Simulation summary

Q: What does r2SCAN+SOC give for the trigonal SnSiGe2 (10-10) surface (P-3m1, no. 164) (10.7 Å film with H-terminated surfaces)?
A: The computed band gap is 0.5 eV.

Task: estimate the GGA-PBEsol result for As substituting for Si (site 2 of 5) in Si4C (Imm2) (1 in 40) (remark: doubtful: it relaxed to a cell whose proportions differ from the given one's by over 8%).
Answer: electronic density of states near the Fermi level (within about 0.4 eV) 0.114 states/eV per atom